LiH2At (space group Cmcm) was studied in r2SCAN+rVV10 shifted to the HSE06 gap, where its refractive index at 589 nm (along a) equals 1.90, its refractive index at 589 nm (along b) equals 1.86 and its refractive index at 589 nm (along c) equals 1.92.
Within r2SCAN+rVV10, CsRbCuBr4 (space group P21/m) is found to have a hole mass (along b) of 0.44 m_e and a hole mass (along [101]) of 12 m_e.
Within r2SCAN, Al₅Si (space group P-62m) is found to have a states at the Fermi level per eV per atom of its element (Al 3p) of 0.24 and a states at the Fermi level per eV per atom of its element (Si 3p) of 0.34.
Within r2SCAN, GdRhSi₃ (space group I4mm) is found to have a bulk modulus of 129 GPa.